K2AgCoCl6 in P-3m1 was studied in DFT-r2SCAN, where its Hill shear modulus equals 6.24 GPa, its modulus of elasticity (Hill average) equals 16.46 GPa, its single-crystal elastic constant C11 equals 32.48 GPa, its single-crystal elastic constant C12 equals 10.29 GPa and its single-crystal elastic constant C13 equals 3.66 GPa.